Calculations on SrTiNb2N5 [Cmcm] with r2SCAN+rVV10 yield an enthalpy of formation of -1.43 eV/atom.